Simulation summary

DD-PBE0 on HSE06 geometries predicts that the Sc–vacancy complex (ScMg–VMg) in MgO (charge +1, spin 1, about C2v symmetry, nucleus: O with 6 Mg at 2.08 to 2.14 Å, 2.94 Å from the atom with the most spin, mean of 4 alike) (remark: HSE06, which gave the structure, may spread the hole too far) has a ¹⁷O isotropic hyperfine coupling constant of -1.26 MHz, an axial component of the ¹⁷O hyperfine tensor, (A∥ − A_iso)/2 of -2.21 MHz, a ¹⁷O quadrupole coupling constant of -0.68 MHz and a N↑ − N↓ in the atom's Voronoi cell of 0.023 electrons.

r2SCAN on HSE06 geometries predicts that a Cd substitutional on Zr (CdZr) in monoclinic ZrO₂ (charge -1, spin 1/2, about C1 symmetry, nucleus: O with 3 Zr at 2.08 to 2.17 Å and 1 O at 2.39 Å, 2.39 Å from the atom with the most spin) (remark: this charge is never the stable one; in a test radical the isotropic part was over 25% off the all-electron value) has a ¹⁷O isotropic hyperfine coupling constant of -41.2 MHz and an axial component of the ¹⁷O hyperfine tensor, (A∥ − A_iso)/2 of -33.3 MHz.

HSE06 gives the C–Zr complex (CO–ZrHf) in monoclinic HfO₂ (space group P2₁/c) (charge -1, spin 1/2, on the O site with 4 Hf at a mean 2.20 Å, about C1 symmetry, nucleus: O with 4 Hf at 2.13 to 2.28 Å, 2.66 Å from the atom with the most spin) (remark: this charge is never the stable one) a ¹⁷O isotropic hyperfine coupling constant of -8.89 MHz, an axial component of the ¹⁷O hyperfine tensor, (A∥ − A_iso)/2 of -4.65 MHz, a ¹⁷O quadrupole coupling constant of -0.80 MHz, a quadrupolar asymmetry parameter ηQ of 0.55, a N↑ − N↓ in the atom's Voronoi cell of 0.027 electrons and a s-projected spin magnetization within the atom's PAW sphere of 0.001 electrons.

r2SCAN on HSE06 geometries predicts that interstitial Ta in alpha-Al2O3 (space group R-3c) (charge +2, spin 1/2, about Ci symmetry, nucleus: O with 4 Al at 1.90 to 2.22 Å and 1 Ta at 2.08 Å, 2.08 Å from the atom with the most spin, mean of 2 alike) (remark: this charge is never the stable one; in a test radical the isotropic part was over 25% off the all-electron value) has a ¹⁷O isotropic hyperfine coupling constant of -3.41 MHz and an axial component of the ¹⁷O hyperfine tensor, (A∥ − A_iso)/2 of -5.08 MHz.